Computed values

r2SCAN meta-GGA gives HfGeSi2O8 (C2) (remark: doubtful) a hole mass (harmonic mean over directions) of 2.985 m_e.